First-principles data

* Si vacancy on the Si-terminated C40-TaSi2(10-12) surface, unreconstructed surface, lowest-energy termination: RPBE (remark: the same calculation in r2SCAN missed its lab check on pure metals' adatoms; uses lower magnetic states in which it wasn't relaxed; this ideal face wouldn't be stable in equilibrium) migration energy E_m for motion along [010] 0.36 eV, diffusion activation energy parallel to [010], including the defect formation energy, for the stoichiometric crystal at 300 °C 1.10 eV
* Cl⁺ fragment ion production via e⁻ + SiCl3 → SiCl2 + Cl⁺ + 2e⁻ in the gas phase: PBE0-D3(BJ)//ωB97X-D3(BJ) (remark: not checked against measurements) 0 K thermochemical threshold energy 15.96 eV
* Al0.75Sc0.25N, layered hexagonal, buckling suppressed by constraint, In dopant on 16.7% of cation sites, no applied stress, one SQS realization with cell contents Al28Sc12In8N48: LDA (remark: not checked against measurements) a 3.443 Å, lattice constant c 4.349 Å
* HfN (Fm-3m), randomly placed Al atoms on Hf sites, 2.9 per 100 lattice sites, or 6% of the Hf sites: r2SCAN on PBEsol geometries density of states at the Fermi level 0.29 states/(eV atom)
* SiH2Cl2/(2×2)-O/Ru(0001) with a quarter monolayer of hcp-site O, coverage 0.99 per nm², reacted: split into SiHCl (on O and Ru), H (on Ru) and Cl (on Ru), 1 Si-H and 1 Si-Cl bonds opened: r2SCAN+rVV10 (remark: not checked against measurements; other products may be lower) reactive adsorption energy relative to the gas-phase molecule (negative = exothermic) -2.71 eV
* interstitial Ru in amorphous Hf2Si2O5N2, q = +3, average of the lowest-energy sites of the cells: r2SCAN (remark: this method missed its lab check; a learned potential made the glass) distance from Ru to its nearest neighbor 1.96 Å
* clean TiN(100) surface, reaction CH3S* → CH3* + S* at a full inhibitor layer of methanethiol (bound by MeSH → CH3S* + ½ H2; 6.2 per nm²), slab cell with a surface area of 1.78 nm²: r2SCAN+rVV10 d_TS(S–C) of the bond cleaved in the reaction 2.32 Å, lower bound on the saddle-point imaginary frequency 464 cm^-1, ZPVE contribution to the activation energy -0.09 eV
* gas-phase dissociative electron attachment e⁻ + SeHEt → SeEt + H⁻: ωB97M-V//ωB97X-D3(BJ) (remark: not checked against measurements) 0 K thermochemical threshold energy 2.40 eV
* amorphous InGaZnO4 with 6.9 OH per nm², C atom (in C3H9Si; bonded to 3 H and Si; one of 3 alike) of the adsorbed product of the step O-H* + SiMe3(NMe2) → O-SiMe3* + HNMe2, coverage 0.86 per nm²: r2SCAN ΔSCF on r2SCAN+rVV10 geometries (remark: not checked against measurements; one small patch, and a learned potential made the glass; the surface is metastable, as it has a lower form; the product may have lower forms) shift in carbon 1s binding energy from its value for C bonded to 3 H and one Si in N,N-dimethyltrimethylsilylamine vapour -0.90 eV, initial-state C 1s CLS (ref.: C bonded to 3 H and Si in gas-phase DMATMS) -0.03 eV, core-hole screening contribution to the C 1s BE shift with respect to C bonded to 3 H and one Si in the free Me3SiNMe2 molecule -0.87 eV
* zinc-blende Ge0.5Si0.5, point defect Ni_{Ge}, ordered host, 1×10²⁰ defects per cm³ in charge state 0: r2SCAN + T-matrix and Boltzmann transport (remark: this method missed its lab check; rough, as its electronic state depends on the k-points; the real, disordered material conducts heat much less well) LTC at 300 K with a 20 nm boundary MFP 7.15 W/mK, LTC at 300 K with a 100 nm boundary MFP 13.1 W/mK, LTC at 300 K with a 1000 nm boundary MFP 18.1 W/mK
* beta-Si3N4 (0001) surface, 6.0 NH2/nm² + 6.0 NH/nm², reaction N-H* + Ta(NtBu)(NEt2)3 → N-Ta(NtBu)(NEt2)2* + HNEt2 (first ligand exchange), lateral cell area of 1.50 nm²: RPBE//r2SCAN+rVV10 (remark: not checked against measurements) adsorption energy before reaction (negative if bound) 0.81 eV, energy of the separated products relative to the separated reactants 0.58 eV, reaction energy at the most stable site found, from separated reactants to separated products 0.59 eV, reaction energy from separated reactants to adsorbed products, before desorption 3.00 eV
* α-cristobalite SiO2(101) with 4.9 F per nm², etch step (*O)3SiF + Cl(g) → (*O)2SiClF + *O• (Cl• breaking the Si-O back bond, from the Si side), 1.63 nm² cell: transition-state theory on HSE06-D3(BJ)//r2SCAN+rVV10 with a ωB97M-V cluster correction (remark: r2SCAN+rVV10 missed its lab check on barriers; a lower path may exist; semilocal DFT tends to lower or remove radicals' barriers) log10 of the rate constant in s⁻¹ for passage from the adsorbed state through the TS at 25 °C -15.8
* additional Ru atom dissolved in a-SiC:H (42% H), q = +2, average of the lowest-energy sites of the cells: r2SCAN (remark: this method missed its lab check; the glass is a bond-switching model) distance from Ru to its nearest neighbor 1.61 Å
* the gas-phase ion-pair formation e⁻ + CF3OCHF2 → CF3O⁻ + CHF2⁺ + e⁻, parent molecule: difluoromethyl trifluoromethyl ether: r2SCAN-D4//ωB97X-D3(BJ) (remark: not checked against measurements) 0 K thermochemical threshold energy 8.65 eV
* reaction TiI4* + SiH3* → TiI3* + SiH3I* on Si-terminated TiSi(210) (axes b < c < a): r2SCAN+rVV10//rev-vdW-DF2 (remark: this method puts whole depositions too far uphill) reaction energy at infinite separation of the adsorbed species -0.15 eV
* SnF4(s) (I4/mmm), etch reaction SnF4(s) + TMEDA(g) → SnF4(TMEDA)(g) (TMEDA = tetramethylethylenediamine): HSE06-D3(BJ)//r2SCAN+rVV10 (remark: only r2SCAN+rVV10 has a lab check's verdict) overall reaction energy, normalised to the number of atoms removed -0.66 eV
* amorphous multicomponent oxide with In, Ga and Zn cations in a mole ratio of 1:3:2, Zn atom (neighbours O at 1.91, 1.96, 1.97 and 2.11 Å; nearest metal Ga at 3.07 Å; 3.98 Å from the defect) at an O vacancy (charge +2; the missing O was bonded to 2 In, 1 Ga and 1 Zn; nearest metals Ga at 2.1 Å, In at 2.3 Å, Zn at 2.5 Å, In at 2.7 Å and Ga at 3.6 Å): LAK on r2SCAN geometries (remark: such values missed their lab check; a learned potential made the glass; includes a lasting rearrangement of the glass) ⁶⁷Zn quadrupole coupling C_Q (eQV_zz/h) -18.6 MHz, quadrupolar asymmetry 0.59
* bare Mo(110) surface, tetrakis(dimethylamido)titanium adsorbed, slab cell with a surface area of 1.12 nm²: rev-vdW-DF2//r2SCAN+rVV10 (remark: this method missed its lab check on desorption) molecular E_ads, negative for exothermic adsorption -3.10 eV
* wurtzite-structure GaN containing 8.33 at.% calcium and 8.33 at.% silicon relative to total cations, (0001) growth plane, -2% biaxial strain, disorder represented by a single quasi-random Ga40Ca4Si4N48 supercell: r2SCAN+rVV10 (Z*_11 + Z*_22)/2 of Ga, mean, with axis 3 along c 2.62 e, mean Born dynamical charge of Ga along [0001] or [001] (c axis) 2.78 e, (Z*_11 + Z*_22)/2 of Ca, mean, with axis 3 along c 2.20 e, mean Born dynamical charge of Ca along [0001] or [001] (c axis) 2.26 e, (Z*_11 + Z*_22)/2 of Si, mean, with axis 3 along c 3.18 e, mean Born dynamical charge of Si along [0001] or [001] (c axis) 3.29 e
* one N atom replacing one O atom in amorphous In-Ga-Zn oxide (In:Ga:Zn atomic ratio 3:1:1), threefold O site in the pristine host, with Zn at 1.91 Å and In at 2.02 and 2.03 Å: HISS (remark: a learned potential made the glass; not checked against measurements, and a related check on crystals missed; one site in one model) ΔE for filling V_O with ½N2 (q = 0 → -1, E_F = E_CBM, negative if favorable) 0.74 eV
* 4H-SiC, point defect In_{C}, polytype 4H, site C_h, q = -1, N_def = 1E20 cm^-3, carrier scattering excluded, direction-averaged: PBEsol (partly with r2SCAN force constants) + T-matrix and Boltzmann transport (remark: the same calculation in r2SCAN missed its lab check on dopants that give free carriers; the defect's scattering is probably a little low; from a small supercell, whose images affect the defect strongly) relative reduction in κ_ph (300 K) 69 %, excess thermal resistivity at 300 K 5.3 m K/kW
* gaseous tetramethyltin (SnMe4), Sn atom (bonded to 4 C), isolated molecule: PBEsol ΔSCF on r2SCAN+rVV10 geometries (remark: its calibration, in a metal, may not carry over) Sn 3d5/2 XPS binding energy on the vacuum scale with single-line experimental calibration 491.18 eV
* gas-phase reaction Li(OEt) → Li + OEt: a collision-limit estimate on ωB97M(2)//PBE0-D3(BJ) (remark: not checked against measurements) maximum possible log10 k∞ at 200 °C, k∞ in s⁻¹ -24.1, maximum possible log10 k∞ at 300 °C, k∞ in s⁻¹ -16.9, maximum possible log10 k∞ at 400 °C, k∞ in s⁻¹ -11.9
* TaC (Fm-3m), in tension along [100], other stresses relaxed: RPBE (remark: the same calculation in r2SCAN missed its lab check; in r2SCAN an instability sets in before the peak) theoretical tensile strength, taken at the first true-stress peak 38.8 GPa
* amorphous HfO2 film surface with an areal OH density of 6.7/nm², reaction O-[C6H11]* + Hf(NMe2)4 → O-Hf(NMe2)3* + [C6H11]NMe2 (Hf(NMe2)4 = tetrakis(dimethylamido)hafnium) at a full inhibitor layer of 3-hexyne (bound by hexyne + H* → C6H11*; 2.5 per nm²), less one molecule per cell,, cell footprint 1.19 nm², gas pressure set to 10 Pa: transition-state theory on HSE06-D3(BJ)//r2SCAN+rVV10 (remark: not checked against measurements; an unconfirmed saddle; one patch of a glass that a learned potential made; with estimated vibrations) log10(k/s⁻¹) from the adsorbed state at 250 °C -5.9
* homogeneous gas-phase protolytic reaction between MoO2F2 and HCl producing MoO2ClF and HF: transition-state theory with Eckart tunneling on ωB97M-V//ωB97X-D3(BJ) (remark: this method missed its lab check on rates) log10(k_∞/cm³ molecule⁻¹ s⁻¹) at 100 °C -19.2, log10(k_∞/cm³ molecule⁻¹ s⁻¹) at 200 °C -17.9, log10(k_∞/cm³ molecule⁻¹ s⁻¹) at 300 °C -17.1, log10(k_∞/cm³ molecule⁻¹ s⁻¹) at 400 °C -16.5
* reaction NiCp(NO)(g) + 4 SiH3Cl(g) → NiSi2(s) + 2 SiCl2(g) + 2 C2H2(g) + CO(g) + 5 H2(g) + NH3(g): ωB97M(2) with measured sublimation enthalpies and rev-vdW-DF2's formation energy of the solid (remark: the same calculation in ωB97M-V missed its lab check) Δ_rH(298 K) 3.64 eV
* AlTa3C2 MAX phase, cell and coordinates from the r²SCAN meta-GGA: r2SCAN with spin–orbit coupling + Boltzmann transport with a constant mean free path (remark: the same calculation in r2SCAN missed its lab check) ordinary Hall coefficient R_0 at 295 K in a weak field parallel to a (negative for electron-like carriers) 16.1 ×10⁻¹⁰ m³/C, initial slope dρ_H/dB of the ordinary Hall resistivity at 295 K for B ∥ c (negative if electron-like) -117 ×10⁻¹⁰ m³/C, direction-averaged ordinary low-field Hall coefficient R_H at 295 K (negative for electrons) -28.1 ×10⁻¹⁰ m³/C
* Al3Zr(001) slab (I4/mmm), outer planes as cut: Al/Zr/Al2/Zr at depths of 0.0/0.1/2.2/4.2 Å, axes: 4.0 × 4.0 × 17.3 Å: rev-vdW-DF2 (remark: not checked against measurements) surface energy per unit area (at mid-range chemical potentials) 1.88 J m-2, surface energy per unit area (Al-poor limit) 1.70 J m-2, surface energy per unit area (Al-rich limit) 2.06 J m-2
* diamond cubic Si (Fd-3m), As on Si's site next to interstitial F, in its lowest form at each charge: DD-r2SCAN (remark: the pair may not be bound) relaxation volume in charge state +2 with the Fermi level at the valence band maximum 15.6 Å^3, relaxation volume in charge state +2 with the Fermi level at the conduction band minimum 10.2 Å^3, (dE_f/dε_∥)_min over orientations, (001) biaxial strain, tension positive, q = +2, E_F = E_VBM -123 meV/%, (dE_f/dε_∥)_max over orientations, (001) biaxial strain, tension positive, q = +2, E_F = E_VBM -121 meV/%, dE_f/dε for uniaxial stress ∥ [110] (ε > 0 in tension, q = +2, E_F = E_VBM, min. over orientations) -101 meV/%, maximum strain derivative of the defect formation energy over orientations, uniaxial tension along [110], charge state +2, Fermi level at the VBM -13 meV/%
* amorphous In-Ga-Zn oxide (In:Ga:Zn = 1:2:1), O atom (neighbours Ga at 1.84 Å (which has 3 O), Zn at 2.11 Å (5 O), In at 2.17 Å (5 O), In at 2.35 Å (5 O); 2.35 Å from the defect) at an O vacancy (charge +1; the missing O was bonded to 1 In, 2 Ga and 1 Zn; nearest metals Ga at 1.9 Å, Zn at 2.0 Å, In at 2.3 Å, Ga at 2.5 Å and Ga at 3.1 Å): HSE06 on r2SCAN geometries (remark: a learned potential made the glass; this form is never the stable one in HSE06) s contribution to the local spin moment in the PAW sphere 0.008 electrons, atomic p spin population (PAW sphere) 0.071 electrons
* gaseous NbCl2, name: niobium dichloride: binary-encounter-Bethe (BEB) theory on Hartree-Fock orbitals with an ωB97M-V threshold (remark: not checked against measurements; Hartree-Fock's electronic state may differ from DFT's) rate coefficient for ionization by electron impact (Maxwell–Boltzmann distribution, k_BT_e = 2 eV) 3.8e-16 m³/s, rate coefficient for ionization by electron impact (Maxwell–Boltzmann distribution, k_BT_e = 3 eV) 2.8e-15 m³/s, rate coefficient for ionization by electron impact (Maxwell–Boltzmann distribution, k_BT_e = 5 eV) 1.7e-14 m³/s, rate coefficient for ionization by electron impact (Maxwell–Boltzmann distribution, k_BT_e = 10 eV) 8.4e-14 m³/s